Calculated properties

Within ωB97M-V//ωB97X-D3(BJ), the gas-phase dissociation AlH(nPr)⁻ → Al(nPr) + H⁻ (remark: not checked against measurements) is found to have a dissociation energy at 0 K of 2.19 eV.
the gas-phase dissociation Re(O)Me⁻ → ReMe⁻ + O was studied in ωB97M-V//ωB97X-D3(BJ) (remark: not checked against measurements; includes a large, rough spin-orbit shift; a ground state's spin is unsure), where its dissociation energy at 0 K equals 6.88 eV.
the gas-phase reaction C2F3Br⁻ → CFBrCF + F⁻ (parent molecule: bromotrifluoroethylene) was studied in ωB97M-V//ωB97X-D3(BJ) (remark: not checked against measurements), where its dissociation energy at 0 K equals 2.76 eV.
Within ωB97M-V//ωB97X-D3(BJ), loss of H⁻ from gaseous TaH⁻ leaving a neutral Ta atom (remark: not checked against measurements; an atom's spin-orbit lowering may be too small) is found to have a dissociation energy at 0 K of 2.27 eV.
the gas-phase dissociation TaCl2I⁺ → TaCl2 + I⁺ was studied in ωB97M-V//ωB97X-D3(BJ) (remark: not checked against measurements; includes a large, rough spin-orbit shift; a ground state's spin is unsure), where its dissociation energy at 0 K equals 6.18 eV.
the gas-phase dissociation GaMe3(NH3)⁺ → GaMe3 + NH3⁺ was studied in ωB97M-V//ωB97X-D3(BJ) (remark: not checked against measurements), where its dissociation energy at 0 K equals 2.96 eV.
bond cleavage in isolated Rh(CO)(PF3)⁻ giving Rh(CO) + PF3⁻ was studied in ωB97M-V//ωB97X-D3(BJ) (remark: not checked against measurements), where its dissociation energy at 0 K equals 3.81 eV.
the gas-phase dissociation Ru(PF3)3⁻ → Ru(PF3)2⁻ + PF3 was studied in ωB97M-V//ωB97X-D3(BJ) (remark: not checked against measurements), where its dissociation energy at 0 K equals 2.18 eV.
the PBr2⁻ + O dissociation channel of isolated POBr2⁻ was studied in ωB97M-V//ωB97X-D3(BJ) (remark: not checked against measurements), where its dissociation energy at 0 K equals 6.79 eV.
Within ωB97M-V//ωB97X-D3(BJ), the gas-phase dissociation P(OEt)3⁺ → P(OEt)2⁺ + OEt (remark: not checked against measurements; a structure keeps a stray imaginary mode) is found to have a dissociation energy at 0 K of 2.18 eV.
Within ωB97M-V//ωB97X-D3(BJ), the gas-phase reaction TiHF3⁻ → TiF3 + H⁻ (remark: not checked against measurements) is found to have a dissociation energy at 0 K of 3.24 eV.
Within ωB97M-V//ωB97X-D3(BJ), the reaction PbOCl⁺(g, rearranged) → PbO⁺(g) + Cl(g) (remark: not checked against measurements) is found to have a dissociation energy at 0 K of 2.69 eV.
the gas-phase unimolecular decomposition of the SiHClBrI cation to SiHClBr + I⁺ was studied in ωB97M-V//ωB97X-D3(BJ) (remark: not checked against measurements), where its dissociation energy at 0 K equals 3.69 eV.
Within ωB97M-V//ωB97X-D3(BJ), bond cleavage in isolated ZrF(NH2)⁻ giving ZrF + NH2⁻ (remark: not checked against measurements; a ground state's spin is unsure) is found to have a dissociation energy at 0 K of 4.35 eV.
Within ωB97M-V//ωB97X-D3(BJ), the gas-phase dissociation SnH2(NCMe)⁺ → SnH2 + MeCN⁺ (NCMe: acetonitrile) (remark: not checked against measurements) is found to have a dissociation energy at 0 K of 5.43 eV.
the gas-phase reaction GeFI⁻ → GeF + I⁻ was studied in ωB97M-V//ωB97X-D3(BJ) (remark: not checked against measurements), where its dissociation energy at 0 K equals 1.25 eV.
the WCl3Br⁻ + Cl dissociation channel of isolated WCl4Br⁻ was studied in ωB97M-V//ωB97X-D3(BJ) (remark: not checked against measurements; far from the other functionals), where its dissociation energy at 0 K equals 3.91 eV.
the gas-phase reaction FeCl2(CO)⁻ → FeCl(CO) + Cl⁻ was studied in ωB97M-V//ωB97X-D3(BJ) (remark: not checked against measurements), where its dissociation energy at 0 K equals 2.40 eV.
the dissociation of RuO(OH)2⁺ into RuO(OH) and OH⁺ in the gas phase was studied in ωB97M-V//ωB97X-D3(BJ) (remark: not checked against measurements; a ground state's spin is unsure), where its dissociation energy at 0 K equals 6.94 eV.